Calculated properties

Compound	Symmetry	Functional	Result
Zr3Ru4Al	Pmmm, orthorhombic	r2SCAN meta-GGA	average volume per atom 16.4 Å3/atom
Li4Ra3P4	Immm, orthorhombic	r2SCAN shifted to the HSE06 gap	refractive index na at 589 nm 3.08; index of refraction for b-polarized light (589 nm) 3.22; RI at 589 nm (along c) 3.13
Pt2Cu3Zn3	Pmmm	r2SCAN meta-GGA	elastic stiffness constant C44 78.3 GPa; elastic stiffness constant C55 79.3 GPa; elastic stiffness constant C66 81.6 GPa
KH3Se2O6	Pbcn	r2SCAN+rVV10 shifted to the HSE06 gap	refractive index na at 589 nm 1.78; index of refraction for b-polarized light (589 nm) 1.70; RI at 589 nm (along c) 1.76
Ta3MoMn2	P4/mmm	r2SCAN meta-GGA	average interband ε₂ between 800 and 2500 nm 27
TlScVCl6	P-31c, trigonal	HSE06 hybrid DFT	largest unsigned sphere-projected magnetic moment among vanadium sites 2.49 μ_B
Na2AgCeBr8	P-1	r2SCAN+rVV10	mean Bader basin volume V_Bader of Na 9.4 Å³; mean Bader basin volume V_Bader of Ag 18.5 Å³; mean Bader basin volume V_Bader of Ce 18.8 Å³; mean Bader basin volume V_Bader of Br 38.7 Å³
Hf4Ag3Au	P4mm, tetragonal	r2SCAN meta-GGA	hafnium 5d occupation number per atom 3.1; DOS-weighted average of E − EF over occupied Hf 5d states -1.87 eV; silver 4d occupation number per atom 9.7; DOS-weighted average of E − EF over occupied Ag 4d states -5.49 eV; gold 5d occupation number per atom 9.5; DOS-weighted average of E − EF over occupied Au 5d states -5.30 eV
Ca2GeS4	P21	r2SCAN shifted to the HSE06 gap	index of refraction for b-polarized light (589 nm) 2.31; RI at 589 nm (along c) 2.32; refractive index at 589 nm normal to the bc plane 2.35
La8Au2In	C2/m, monoclinic	r2SCAN meta-GGA	magnetic moment 0.18 Bohr magnetons per atom
La3Al5	Cmcm	r2SCAN meta-GGA	La-5d N(EF) per eV per La atom 0.98; La-4f N(EF) per eV per La atom 0.067; Al-3p N(EF) per eV per Al atom 0.34
TiNb2O7	Cm, monoclinic	r2SCAN meta-GGA	me* (DOS) 1.1 mₑ; 300 K effective density of conduction-band states NC 2.8e+19 cm^-3; energy difference between the first and second conduction bands 0.22 eV; hole effective mass 14 mₑ; hole DOS effective mass 10 mₑ; effective valence band density of states (300 K) 8.2e+20 cm^-3
RbTlFeCl4	P-1, triclinic	HSE06 hybrid DFT	computed bandgap 3.63 eV
Rb2Pd(NO2)2Cl2	Cmce, orthorhombic	r2SCAN meta-GGA	E_f -1.02 eV atom⁻¹
La3PtIn11	P4/mmm	r2SCAN meta-GGA	lanthanum 5d occupation number per atom 2.5; DOS-weighted average of E − EF over occupied La 5d states -2.24 eV; lanthanum 4f occupation number per atom 0.1; DOS-weighted average of E − EF over occupied La 4f states -1.19 eV; platinum 5d occupation number per atom 9.0; DOS-weighted average of E − EF over occupied Pt 5d states -3.73 eV
C28H38Cl2Cu2N2P2PtS2	P-1, triclinic	HSE06 hybrid DFT	computed bandgap 3.33 eV
Ca2VWO6	C2/m	HSE06 hybrid DFT	computed smallest direct gap 1.43 eV; computed band gap including spin-orbit coupling 1.11 eV
BaSrSi	Pnma, orthorhombic	r2SCAN meta-GGA	non-SOC r2SCAN band gap 0.16 eV
MgV(CO3)2	R-3, rhombohedral	r2SCAN+U	effective mass of conduction electrons within the a–b plane 3.6 mₑ; electron effective mass along c 4.7 mₑ
ordered YMg0.25Zn0.75	Pmmm, orthorhombic	r2SCAN meta-GGA	yttrium 4d occupation number per atom 2.5; DOS-weighted average of E − EF over occupied Y 4d states -1.52 eV; zinc 3d occupation number per atom 9.9; DOS-weighted average of E − EF over occupied Zn 3d states -7.09 eV
La5C2I9	P-1, triclinic	r2SCAN+rVV10 shifted to the HSE06 gap	computed absorption onset relative to the band gap 0.09 eV; absorption threshold for vertical transitions at α = 10 μm⁻¹ 2.40 eV; 589 nm absorption coefficient due to k-conserving transitions 1.2 per μm; theoretical maximum power conversion efficiency of a 0.5 μm thick solar cell from direct absorption 19.9 %
SrUI6	C2/c, monoclinic	r2SCAN+rVV10	magnetic moment 0.25 Bohr magnetons per atom
Ba3TaN3Cl2	P63cm	r2SCAN meta-GGA	conduction-band effective mass 1.30 mₑ
GePO3F	P2_1/c, monoclinic	r2SCAN+rVV10 shifted to the HSE06 gap	absorption threshold for vertical transitions at α = 1 μm⁻¹ 6.22 eV; computed absorption onset relative to the band gap 0.81 eV; absorption threshold for vertical transitions at α = 10 μm⁻¹ 6.49 eV; 589 nm absorption coefficient due to k-conserving transitions 0.00 per μm; theoretical maximum power conversion efficiency of a 0.5 μm thick solar cell from direct absorption 0.0 %